Computed values

Crystal & Symmetry & Case & Theory & Result \\
\hline
TiZnMg$_2$ & #123 & - & PBEsol+DMFT & max. long-lived d moment (PM state) 0.962 μ_B; max. d-shell μ$_{inst}$ 2.043 μ_B; quasiparticle mass enhancement 1.801 \\
C$_{18}$H$_{16}$S$_2$ & #14 & at 1.5 GPa & SCC-DFTB+LJ (tight binding) & calculated band gap 2.58 eV \\
CrSn12 & Im-3 & - & SevenNet-l3i5 (machine-learned potential) & modulus of rigidity (Hill average) 3.73 GPa; VRH Young's modulus 10.83 GPa; second-order elastic constant C$_{11}$ 43.53 GPa; second-order elastic constant C$_{12}$ 35.72 GPa; second-order elastic constant C$_{44}$ 3.61 GPa; VRH Poisson's ratio 0.453 \\
Fe$_5$Co$_4$Ni & #123 & - & EAM (force field) & V/N 11.4 Å³/atom \\
CoMn$_2$VO$_6$ & #1 & on the lattice of CoMn2NbO6 & optB86b-vdW & N(E) within ~0.2 eV of E$_F$ 0.442 states/eV per atom; spin polarisation of the electronic states near the Fermi level -92.72 %; maximum spin magnetic moment on a single atom 3.651 μ_B \\
Cd$_4$SSe$_2$Te & #10 & - & PBEsol & E$_{form}$ -0.39 eV per atom \\
Ag$_2$HgSiS$_4$ & #31 & -4.5% biaxial strain in the (001) plane & HSE06 & calculated E$_g$ (direct) 1.658 eV; median energy of optical excitations 6.772 eV; strain energy E$_s$ 26.43 meV per atom; average in-plane normal stress (+ tensile, − compressive) -3.970 GPa \\
MnPt$_4$Ni$_4$ & #139 & - & PET-OMat-S (machine-learned potential) & second-order elastic constant C$_{44}$ 96.74 GPa; VRH Poisson's ratio 0.323; polycrystalline P-wave velocity 4.351 km s⁻¹; aggregate shear-wave velocity V$_S$ 2.224 km s⁻¹; Debye temperature derived from elastic moduli 312.5 K \\